With LDA on r2SCAN+rVV10 geometries, we obtain for an unsupported (100) thin film of brookite-phase TiO2 with 6 cation layers (Miller indices referred to a 9.2 × 5.4 × 5.1 Å cell, clean surface) (remark: not checked against measurements; these methods wrongly put other TiO2 phases below rutile) an energy above the bulk P42/mnm rutile phase of 319.1 meV per cation and an excess energy of the underlying bulk polymorph over bulk rutile (P42/mnm) of -31.7 meV per cation.